{"compound": "gas-phase reaction P(NEt2)3 + H2O → P(NEt2)2(OH) + HNEt2", "method": "transition-state theory on ωB97M(2)//PBE0-D3(BJ)", "remark": "not checked against measurements; the barrier from the reactants' complex may be much higher", "log10 of the pseudo-first-order rate constant in s⁻¹ at 100 Pa of co-reactant and 200 °C": -13.0, "log10 of the pseudo-first-order rate constant in s⁻¹ at 100 Pa of co-reactant and 300 °C": -10.4, "log10 of the pseudo-first-order rate constant in s⁻¹ at 100 Pa of co-reactant and 400 °C": -8.6}
{"compound": "gas-phase reaction InCp + NH3 → In(NH2) + CpH", "method": "transition-state theory on r2SCAN-D4//PBE0-D3(BJ)", "remark": "not checked against measurements; the saddle lies below the separated products; the barrier from the reactants' complex may be much higher", "log10 of the pseudo-first-order rate constant in s⁻¹ at 100 Pa of co-reactant and 200 °C": -7.3, "log10 of the pseudo-first-order rate constant in s⁻¹ at 100 Pa of co-reactant and 300 °C": -5.5, "log10 of the pseudo-first-order rate constant in s⁻¹ at 100 Pa of co-reactant and 400 °C": -4.2}
{"compound": "the gas-phase reaction Rh(Me-amd)(cod) + NH3 → Rh(NH2)(cod) + HMe-amd", "system": "Me-amd: N,N'-dimethylacetamidinato, cod: 1,5-cyclooctadiene", "method": "transition-state theory on r2SCAN-D4//PBE0-D3(BJ)", "remark": "not checked against measurements; the saddle lies below the separated products; the reactants first form a complex; the barrier from the reactants' complex may be much higher", "log10 of the pseudo-first-order rate constant in s⁻¹ at 100 Pa of co-reactant and 200 °C": -5.7, "log10 of the pseudo-first-order rate constant in s⁻¹ at 100 Pa of co-reactant and 300 °C": -3.1, "log10 of the pseudo-first-order rate constant in s⁻¹ at 100 Pa of co-reactant and 400 °C": -1.2}
{"compound": "gas-phase reaction SiH2(NHtBu)2 + H2O → SiH(NHtBu)2(OH) + H2", "method": "transition-state theory on ωB97M-V//PBE0-D3(BJ)", "remark": "not checked against measurements; the barrier from the reactants' complex may be much higher", "log10 of the pseudo-first-order rate constant in s⁻¹ at 100 Pa of co-reactant and 200 °C": -11.6, "log10 of the pseudo-first-order rate constant in s⁻¹ at 100 Pa of co-reactant and 300 °C": -9.3, "log10 of the pseudo-first-order rate constant in s⁻¹ at 100 Pa of co-reactant and 400 °C": -7.6}
{"compound": "the gas-phase reaction YCp3 + H2O → YCp2(OH) + CpH", "method": "transition-state theory on ωB97M-V//PBE0-D3(BJ)", "remark": "not checked against measurements; the saddle lies below the separated products; the barrier from the reactants' complex may be much higher", "log10 of the pseudo-first-order rate constant in s⁻¹ at 100 Pa of co-reactant and 200 °C": 1.2, "log10 of the pseudo-first-order rate constant in s⁻¹ at 100 Pa of co-reactant and 300 °C": 1.5, "log10 of the pseudo-first-order rate constant in s⁻¹ at 100 Pa of co-reactant and 400 °C": 1.8}
{"compound": "gas-phase reaction Ti(OtBu)4 + H2S → Ti(OtBu)3(SH) + tBuOH", "method": "transition-state theory on ωB97M(2)//PBE0-D3(BJ)", "remark": "not checked against measurements; the saddle lies below the separated products; the barrier from the reactants' complex may be much higher", "log10 of the pseudo-first-order rate constant in s⁻¹ at 100 Pa of co-reactant and 200 °C": -2.6, "log10 of the pseudo-first-order rate constant in s⁻¹ at 100 Pa of co-reactant and 300 °C": -1.9, "log10 of the pseudo-first-order rate constant in s⁻¹ at 100 Pa of co-reactant and 400 °C": -1.4}
{"compound": "gas-phase reaction Te(iPr)2 + NH3 → Te(iPr)(NH2) + C3H8", "method": "transition-state theory on ωB97M-V//PBE0-D3(BJ)", "remark": "not checked against measurements; the barrier from the reactants' complex may be much higher", "log10 of the pseudo-first-order rate constant in s⁻¹ at 100 Pa of co-reactant and 200 °C": -25.0, "log10 of the pseudo-first-order rate constant in s⁻¹ at 100 Pa of co-reactant and 300 °C": -20.2, "log10 of the pseudo-first-order rate constant in s⁻¹ at 100 Pa of co-reactant and 400 °C": -16.8}
{"compound": "gas-phase reaction Si(nPr)Cl3 + H2O → Si(nPr)Cl2(OH) + HCl", "method": "transition-state theory on CCSD(T)//PBE0-D3(BJ)", "remark": "not checked against measurements; the barrier from the reactants' complex may be much higher", "log10 of the pseudo-first-order rate constant in s⁻¹ at 100 Pa of co-reactant and 200 °C": -7.4, "log10 of the pseudo-first-order rate constant in s⁻¹ at 100 Pa of co-reactant and 300 °C": -5.8, "log10 of the pseudo-first-order rate constant in s⁻¹ at 100 Pa of co-reactant and 400 °C": -4.6}
{"compound": "gas-phase reaction AlEt3 + H2O → AlEt2(OH) + C2H6", "method": "transition-state theory on r2SCAN-D4//PBE0-D3(BJ)", "remark": "not checked against measurements; the reactants first form a complex; the barrier from the reactants' complex may be much higher", "log10 of the pseudo-first-order rate constant in s⁻¹ at 100 Pa of co-reactant and 200 °C": 5.7, "log10 of the pseudo-first-order rate constant in s⁻¹ at 100 Pa of co-reactant and 300 °C": 5.1, "log10 of the pseudo-first-order rate constant in s⁻¹ at 100 Pa of co-reactant and 400 °C": 4.8}
{"compound": "gas-phase reaction GaF3 + H2S → GaF2(SH) + HF", "method": "transition-state theory on ωB97M(2)//PBE0-D3(BJ)", "remark": "not checked against measurements; the saddle lies below the separated products; the reactants first form a complex; the barrier from the reactants' complex may be much higher", "log10 of the pseudo-first-order rate constant in s⁻¹ at 100 Pa of co-reactant and 200 °C": 5.5, "log10 of the pseudo-first-order rate constant in s⁻¹ at 100 Pa of co-reactant and 300 °C": 5.1, "log10 of the pseudo-first-order rate constant in s⁻¹ at 100 Pa of co-reactant and 400 °C": 4.8}
{"compound": "the gas-phase reaction La(NMe2)3 + NH3 → La(NH2)(NMe2)2 + HNMe2", "method": "transition-state theory on ωB97M-V//PBE0-D3(BJ)", "remark": "not checked against measurements; the saddle lies below the separated products; the reactants first form a complex; the barrier from the reactants' complex may be much higher", "log10 of the pseudo-first-order rate constant in s⁻¹ at 100 Pa of co-reactant and 200 °C": 6.3, "log10 of the pseudo-first-order rate constant in s⁻¹ at 100 Pa of co-reactant and 300 °C": 5.7, "log10 of the pseudo-first-order rate constant in s⁻¹ at 100 Pa of co-reactant and 400 °C": 5.3}
{"compound": "the gas-phase reaction Ru(EtCp)(dmpd) + HF → Ru(dmpd)F + EtCpH", "system": "dmpd: 2,4-dimethylpentadienyl", "method": "transition-state theory on ωB97M(2)//PBE0-D3(BJ)", "remark": "not checked against measurements; the saddle lies below the separated products; the barrier from the reactants' complex may be much higher", "log10 of the pseudo-first-order rate constant in s⁻¹ at 100 Pa of co-reactant and 200 °C": -16.6, "log10 of the pseudo-first-order rate constant in s⁻¹ at 100 Pa of co-reactant and 300 °C": -12.0, "log10 of the pseudo-first-order rate constant in s⁻¹ at 100 Pa of co-reactant and 400 °C": -9.0}
{"compound": "the gas-phase reaction Sn(OEt)4 + H2S → Sn(OEt)3(SH) + EtOH", "method": "transition-state theory on CCSD(T)//PBE0-D3(BJ)", "remark": "not checked against measurements; the barrier from the reactants' complex may be much higher", "log10 of the pseudo-first-order rate constant in s⁻¹ at 100 Pa of co-reactant and 200 °C": 0.7, "log10 of the pseudo-first-order rate constant in s⁻¹ at 100 Pa of co-reactant and 300 °C": 0.9, "log10 of the pseudo-first-order rate constant in s⁻¹ at 100 Pa of co-reactant and 400 °C": 1.1}
{"compound": "gas-phase reaction Al(acac)3 + H2O → Al(OH)(acac)2 + Hacac", "system": "acac: acetylacetonato", "method": "transition-state theory on ωB97M(2)//ωB97M-V", "remark": "not checked against measurements; the barrier from the reactants' complex may be much higher", "log10 of the pseudo-first-order rate constant in s⁻¹ at 100 Pa of co-reactant and 200 °C": -7.4, "log10 of the pseudo-first-order rate constant in s⁻¹ at 100 Pa of co-reactant and 300 °C": -5.7, "log10 of the pseudo-first-order rate constant in s⁻¹ at 100 Pa of co-reactant and 400 °C": -4.5}
{"compound": "the gas-phase reaction RuF3 + NH3 → RuF2(NH2) + HF", "method": "transition-state theory on ωB97M(2)//PBE0-D3(BJ)", "remark": "not checked against measurements; the saddle lies below the separated products; a ground state's spin is unsure; the reactants first form a complex; the products need a change of spin; the barrier from the reactants' complex may be much higher", "log10 of the pseudo-first-order rate constant in s⁻¹ at 100 Pa of co-reactant and 200 °C": 6.8, "log10 of the pseudo-first-order rate constant in s⁻¹ at 100 Pa of co-reactant and 300 °C": 6.0, "log10 of the pseudo-first-order rate constant in s⁻¹ at 100 Pa of co-reactant and 400 °C": 5.5}
{"compound": "gas-phase reaction InCl3 + HF → InFCl2 + HCl", "method": "transition-state theory on ωB97M-V", "remark": "not checked against measurements; the saddle lies below the separated products; the barrier from the reactants' complex may be much higher", "log10 of the pseudo-first-order rate constant in s⁻¹ at 100 Pa of co-reactant and 200 °C": 1.7, "log10 of the pseudo-first-order rate constant in s⁻¹ at 100 Pa of co-reactant and 300 °C": 2.6, "log10 of the pseudo-first-order rate constant in s⁻¹ at 100 Pa of co-reactant and 400 °C": 2.7}
{"compound": "gas-phase reaction SiEt4 + H2O → SiEt3(OH) + C2H6", "method": "transition-state theory on ωB97M(2)//PBE0-D3(BJ)", "remark": "not checked against measurements; the barrier from the reactants' complex may be much higher", "log10 of the pseudo-first-order rate constant in s⁻¹ at 100 Pa of co-reactant and 200 °C": -21.0, "log10 of the pseudo-first-order rate constant in s⁻¹ at 100 Pa of co-reactant and 300 °C": -16.8, "log10 of the pseudo-first-order rate constant in s⁻¹ at 100 Pa of co-reactant and 400 °C": -13.9}
{"compound": "gas-phase reaction SnMe(NMe2)3 + NH3 → Sn(NH2)(NMe2)3 + CH4", "method": "transition-state theory on ωB97M-V//PBE0-D3(BJ)", "remark": "not checked against measurements; the barrier from the reactants' complex may be much higher", "log10 of the pseudo-first-order rate constant in s⁻¹ at 100 Pa of co-reactant and 200 °C": -16.3, "log10 of the pseudo-first-order rate constant in s⁻¹ at 100 Pa of co-reactant and 300 °C": -13.0, "log10 of the pseudo-first-order rate constant in s⁻¹ at 100 Pa of co-reactant and 400 °C": -10.6}
{"compound": "gas-phase reaction ZrCp2Me2 + NH3 → ZrCp2Me(NH2) + CH4", "method": "transition-state theory on PBE0-D3(BJ)", "remark": "not checked against measurements; the barrier from the reactants' complex may be much higher", "log10 of the pseudo-first-order rate constant in s⁻¹ at 100 Pa of co-reactant and 200 °C": -5.4, "log10 of the pseudo-first-order rate constant in s⁻¹ at 100 Pa of co-reactant and 300 °C": -4.2, "log10 of the pseudo-first-order rate constant in s⁻¹ at 100 Pa of co-reactant and 400 °C": -3.2}
{"compound": "gas-phase reaction Y(iPr-amd)3 + H2O → Y(OH)(iPr-amd)2 + HiPr-amd", "system": "iPr-amd: N,N'-diisopropylacetamidinato", "method": "transition-state theory on r2SCAN-D4//PBE0-D3(BJ)", "remark": "not checked against measurements; the saddle lies below the separated products; the reactants first form a complex; the barrier from the reactants' complex may be much higher", "log10 of the pseudo-first-order rate constant in s⁻¹ at 100 Pa of co-reactant and 200 °C": 6.3, "log10 of the pseudo-first-order rate constant in s⁻¹ at 100 Pa of co-reactant and 300 °C": 6.6, "log10 of the pseudo-first-order rate constant in s⁻¹ at 100 Pa of co-reactant and 400 °C": 5.8}
{"compound": "gas-phase reaction HfCp2Cl2 + HF → HfCpFCl2 + CpH", "method": "transition-state theory on CCSD(T)//PBE0-D3(BJ)", "remark": "not checked against measurements; the barrier from the reactants' complex may be much higher", "log10 of the pseudo-first-order rate constant in s⁻¹ at 100 Pa of co-reactant and 200 °C": -8.1, "log10 of the pseudo-first-order rate constant in s⁻¹ at 100 Pa of co-reactant and 300 °C": -6.2, "log10 of the pseudo-first-order rate constant in s⁻¹ at 100 Pa of co-reactant and 400 °C": -4.9}
{"compound": "gas-phase reaction SiH3Me + HF → SiH2MeF + H2", "method": "transition-state theory on r2SCAN-D4//PBE0-D3(BJ)", "remark": "not checked against measurements; the barrier from the reactants' complex may be much higher", "log10 of the pseudo-first-order rate constant in s⁻¹ at 100 Pa of co-reactant and 200 °C": -7.8, "log10 of the pseudo-first-order rate constant in s⁻¹ at 100 Pa of co-reactant and 300 °C": -5.8, "log10 of the pseudo-first-order rate constant in s⁻¹ at 100 Pa of co-reactant and 400 °C": -4.4}
{"compound": "gas-phase reaction Bi(NEtMe)3 + H2O → Bi(NEtMe)2(OH) + HNEtMe", "method": "transition-state theory on PBE0-D3(BJ)", "remark": "not checked against measurements; the barrier from the reactants' complex may be much higher", "log10 of the pseudo-first-order rate constant in s⁻¹ at 100 Pa of co-reactant and 200 °C": 2.5, "log10 of the pseudo-first-order rate constant in s⁻¹ at 100 Pa of co-reactant and 300 °C": 2.5, "log10 of the pseudo-first-order rate constant in s⁻¹ at 100 Pa of co-reactant and 400 °C": 2.5}
{"compound": "gas-phase reaction Sn(iPr)(NMe2)3 + HF → Sn(iPr)F(NMe2)2 + HNMe2", "method": "transition-state theory on PBE0-D3(BJ)", "remark": "not checked against measurements; the reactants first form a complex; the barrier from the reactants' complex may be much higher; at the collision or kT/h limit", "log10 of the pseudo-first-order rate constant in s⁻¹ at 100 Pa of co-reactant and 400 °C": 6.9}